When a 2D form of molybdenum ditelluride is calculated with r2SCAN, the ionization energy is 5.05 eV. When Mg substituting for In (site 2 of 2) in In2Al3PAs4 (space group R3m) (1 in 8) is calculated with r2SCAN, the lattice constant a is 4.080 Å, the lattice parameter c is 50.72 Å, the avg. dopant–NN distance (4 neighbors) is 2.539 Å and the relative change in volume per atom is -0.584 %. When a 2D form of Pt1 Se6 Sn2 (space group #148) (1L) is calculated with HSE06 (remark: doubtful: it includes the strain energy of another functional's geometry), the E_form is -0.46 eV/atom. We ran HSE06 on V_Cd^0 (next to 2 S and 2 Se) in Cd2 Pb2 S1 Se3 (space group #1) (32-atom supercell, referenced to the pure elements) and found that its energy of formation is 3.23 eV. We ran r2SCAN+D3(BJ) on Hf3SSe3Te2 (space group P3m1) and found that its lattice constant a is 3.793 Å and its lattice parameter c is 19.15 Å. When HfTaSn2S8 (space group C2/m) is calculated with r2SCAN+D3(BJ), the N(E) within ~0.4 eV of EF is 0.220 states/eV per atom. When Ba2 Bi4 Ca1 Li4 Sr1 (space group #12) is calculated with HSE06, the theoretical band gap Eg is 0.79 eV. We ran r2SCAN on In_Cu in ilmenite-type CuVO3 (space group #148) (substituted fraction x = 1/8) and found that its substitution energy E_sub is -1.02 eV.